r2SCAN+rVV10 gives a V3Ir(110) slab (Fm-3m) (6.3 Å thick film) a surface energy of 3.35 J/m2.
PBEsol gives the (10-10) surface of Zr3IrNi2Zn3 (P-62m) (12.2 Å film) a surface energy of 2.18 J/m2.
r2SCAN+rVV10 predicts that a K2IrBr6(001) slab (C2/m) (17.8 Å thick film) (remark: doubtful: it includes the strain energy of another functional's geometry) has a surface energy of 0.17 J/m2.
PET-OMat-S (machine-learned potential) gives a Cu3In(0001) slab (P63/mmc) (8.6 Å thick film) a surface energy of 1.05 J/m2.
PET-MAD-S 1.6 (machine-learned potential) predicts that an Au8In(100) slab (C2/m) (12.9 Å thick film) has a surface energy of 0.98 J/m2.
PET-MAD-S 1.6 (machine-learned potential) predicts that an Au2AgSn4(10-11) slab (R-3m) (11.6 Å thick film) has a surface energy of 0.59 J/m2.
r2SCAN gives a CoCu3(010) slab (C2/m) (4.9 Å thick film) a surface energy of 1.95 J/m2.
r2SCAN+rVV10 predicts that a PbTe3(100) slab (P4/nmm) (13.4 Å thick film) (remark: doubtful: it includes the strain energy of another functional's geometry) has a surface energy of 0.28 J/m2.
PBEsol predicts that a BaWO4(001) slab (P21/m) (21.8 Å thick film) has a surface energy of 0.31 J/m2.
r2SCAN gives a ScSbTe(001) slab (Pnma) (14.5 Å thick film) a surface energy of 0.47 J/m2.
SevenNet-0 (machine-learned potential) gives a NiAu2Sn4(001) slab (C2/m) (11.5 Å thick film) a surface energy of 0.49 J/m2.
PET-OMat-S (machine-learned potential) predicts that a Sc3Pt2Al(100) slab (Immm) (7.1 Å thick film) has a surface energy of 1.27 J/m2.